* VRuIrPt (Pmmm): r²SCAN mean Bader atomic volume of vanadium 8.8 Å³, mean Bader atomic volume of ruthenium 14.0 Å³, mean Bader atomic volume of iridium 16.3 Å³, mean Bader atomic volume of platinum 16.4 Å³
* BaPt4Si4 (I4/m): r²SCAN mean Bader atomic volume of barium 25.8 Å³, mean Bader atomic volume of platinum 24.5 Å³, mean Bader atomic volume of silicon 10.7 Å³